DFT results

## (101) surface of α-cristobalite SiO2 with 4.9 Q³ silanols/nm², band of the Mo-N stretch of NH2 bonded to Mo (mixed with the motion of the slab's own bonds; one mode per cell) at the reacting site after the step O-MoOCl3* + NH3 → O-MoOCl2(NH2)* + HCl (earlier: MoOCl4 binds at O-H and loses Cl as HCl), 1.6 nm² supercell
rev-vdW-DF2 results
remark: the product may have lower forms
average length of the bonds undergoing the stretching vibration: 1.911 Å